DFT-PBEsol run on Fe2Pd6Au (Fmmm), (010) face, film thickness 11.4 Å finished: magnetic moment per atom = 0.9 Bohr magnetons per atom
MS-B86bl run on Tb2BiO2 (I4/mmm) finished: magnetic moment per atom = 2.4 Bohr magnetons per atom
DFT (LDA) run on LaCr2P2 (I4/mmm) finished: magnetic moment per atom = 0.3 Bohr magnetons per atom
DFT-r2SCAN run on Ti4VFe5 (P4/mmm), (101) face, film thickness 11.4 Å (remark: doubtful) finished: magnetic moment per atom = 0.3 Bohr magnetons per atom
DFT-PBEsol run on RbCaVI5Cl (P1) finished: magnetic moment per atom = 0.2 Bohr magnetons per atom
DFT-PBEsol run on CrIr4 (I4/m), (001) face, film thickness 7.5 Å finished: magnetic moment per atom = 0.1 Bohr magnetons per atom
DFT-r2SCAN run on Mn4AlSnC2 (P-6m2), (11-20) face, film thickness 5.9 Å (remark: not the ground state) finished: magnetic moment per atom = 1.4 Bohr magnetons per atom
DFT-HSE06 run on MoTlO4 (Cmmm) finished: magnetic moment per atom = 0.2 Bohr magnetons per atom